Computed values

Task: estimate the DFT (r2SCAN) result for Al₃AuPt₂Zr₃ in P6̄2m.
Answer: formation energy -1.0 eV per atom